formula  symmetry  system  method  remark  result
interstitially incorporated La in amorphous Ti₄₇N₃₃O₂₀  -  relaxed from the largest voids, mean over sites  r2SCAN meta-GGA  this method missed its lab check; a learned potential made the glass; other atoms move most in some hops; the glass settled further at some sites; single hops understate the barrier to diffusion  E_m of the easiest single hop 1.72 eV; saddle-point energy of the lowest-barrier hop relative to bulk La 0.63 eV
single Bi adatom on β-Si3N4(10-10) with 4.5 NH2 and 4.5 NH per nm²  -  unreacted with the surface  r2SCAN+rVV10  this method missed its lab check  E_bind vs. free atom (> 0 if bound) 0.32 eV
Al(CH3CH(CH2)CH3)2(iPr-amd) adsorbed on Al-terminated NiAl(100)  -  iPr-amd: N,N'-diisopropylacetamidinate  optB88-vdW//rev-vdW-DF2  the same calculation in rev-vdW-DF2 missed its lab check on binding energies  Gibbs free energy change on adsorption (harmonic) at 200 °C and 10 Pa -0.44 eV; Gibbs free energy change on adsorption (harmonic) at 300 °C and 10 Pa -0.06 eV; Gibbs free energy change on adsorption (harmonic) at 400 °C and 10 Pa 0.31 eV
(001)-oriented monoclinic HfO₂ on amorphous SiO₂  -  Hf atom (bonded to 5 O at 1.96 to 2.40 Å; 1.8 Å from the defect's centre; 1.3 Å into the monoclinic HfO2 from the interface) at an O vacancy (charge -2; 2.5 Å into the monoclinic HfO2 from the interface) in a stack  r2SCAN ΔSCF on HSE06 geometries  atoms' shifts narrowly missed their lab check; one small model of the interface; the frozen core made Hf's shifts 21% too large in test molecules  Hf 4f XPS chemical shift from the mean line inside the monoclinic HfO₂ layer of the defect-free stack -2.59 eV
the gas-phase ligand exchange Co(acac)2 + SiH2Cl2 → Co(acac)Cl + SiH2ClOC(CH3)(CHC(CH3)(O))  -  acac: acetylacetonate  PBE0-D3(BJ)//ωB97X-D3(BJ)  not checked against measurements  molar reaction enthalpy Δ_rH at T = 298 K 51.9 kJ/mol
SiO₂/Si₀.₇₅Ge₀.₂₅(001) interface with the Si₀.₇₅Ge₀.₂₅ strained to Si  -  Si dangling bond (backed by two Si and one Ge, a centre of the Pb family) with added CH3 near the interface, 0.9 Å into the Si0.75Ge0.25 from interface 1  r2SCAN meta-GGA  one site in one model; the site was built around H, so may be tight; a lower structure may be missing; its depth differs with its charge; not checked against measurements  passivation reaction energy (negative if exothermic) exchanging atoms with graphite and H2 molecules (Fermi level at mid-gap of Si0.75Ge0.25) -1.83 eV; reaction energy of passivation by CH₄ with 1/2 H₂ released (negative if exothermic), E_F at mid-gap of Si₀.₇₅Ge₀.₂₅ -0.59 eV
alpha-Al₂O₃  R3̄c  F_O center, charge +1  r2SCAN + T-matrix  not checked against measurements; the defect's scattering is probably a little low; a charged defect's resonance can depend on the cell's size  lowest-lying phonon scattering resonance frequency, phase-shift derived, sharp or broad 8.2 THz
a free-standing (111) film of 6 cation layers cut from polar orthorhombic (Pca21) ZrO2  -  polar axis c, with 1 × (OH⁻ added on the positive face and H⁺ added on the negative face), doped with 2 Y for Zr and 1 O vacancy per 46 Å² cell, dopants in the outermost cation layer at the polarization's positive face  one-shot HSE06 on r2SCAN+rVV10 orbitals and geometries  the same calculation in r2SCAN+rVV10 missed its lab check; includes a lasting rearrangement of the host  E_seg (vs. film center, negative = favorable) -1.069 eV per Y
Ti(CH₃)(NH₂)Cl₂ + NH₃ → Ti(CH₃)(NH₂)₂Cl + HCl (gas-phase protonolysis)  -  -  ωB97X-D3(BJ)  -  bond length r(Ti–Cl) (reactant 1, reacting bond) 2.20 Å; Mayer bond order (MBO) of the reactive Ti–Cl bond in the first reactant 1.08; Hirshfeld charge q_Ti in reactant 1 0.49 e; d(H–N) of the reacting bond in the second reactant 1.01 Å; Mayer bond order in reactant 2 of the H–N bond involved in the reaction 1.00
amorphous In-Zn oxide (In:Zn = 2:1)  -  Zn atom (neighbours O at 1.97, 2.00 and 2.03 Å; H at 1.64 Å; nearest metal Zn at 2.97 Å; 1.64 Å from the defect) at interstitial H (charge -1; as H on metal; nearest metals Zn at 1.6 Å, Zn at 1.8 Å, Zn at 2.9 Å, In at 2.9 Å and In at 3.1 Å)  r2SCAN meta-GGA  not checked against measurements; a learned potential made the glass; usually not the lowest form at this charge; without the cell's charged background, about 0.2 eV higher per unit of positive charge; with the core hole its sign may differ  Zn 1s XPS binding energy shift (initial-state approximation) referenced to the mean of all Zn sites in the defect-free film 0.55 eV; initial-state contribution to the Zn 1s binding energy shift, referenced to the same atom with no defect present 0.02 eV
monoclinic HfO₂  -  Al_Hf–La_Hf pair, charge -1, spin 1/2, about C1 symmetry  PBEsol on HSE06 geometries  this charge is never the stable one  summed spin population Σρ(Al) 0.00 electrons; summed spin population Σρ(Hf) -0.01 electrons; summed spin population Σρ(La) 0.02 electrons; summed spin population Σρ(O) 1.00 electrons
diamond-structure Ge (Fd-3m) in which Cd replaces 1.56% of the atoms (N_Cd = 6.8×10²⁰ cm⁻³)  -  periodic array of neutral dopants, at the undoped r2SCAN lattice, no spin-orbit coupling, conduction band edge taken at L  r2SCAN meta-GGA  the same calculation in HSE06 missed its lab check; the band is ill-defined at some k-points; the Fermi level is uncertain  doping-induced increase in optical bandgap 0.662 eV